DFT results

Compound; Space group; System; Method; Result
Ti2SiC MAX phase; -; -; r2SCAN meta-GGA; bulk modulus 175 GPa
monoclinic Sr2La2Ni2O7; C2/m, #12; transition: Néel; r²SCAN+U fit to orders, Monte Carlo; Néel temperature by the fit to orders 129 K
monoclinic Zn2Be3Se5; C2, #5; -; r²SCANh; "computed least direct gap 4.04 eV; density 4.78 g/cm³; energy above competing phases 15 meV/atom"
orthorhombic lithium nickel vanadate; Cmcm, #63; element: Li; the removal of an element (r²SCAN+U, with a rival that only a learned potential relaxed), in part estimated by learned potentials; "energy above rivals with all the Li removed 119 meV per atom; energy above rivals once emptied of Li 119 meV per atom"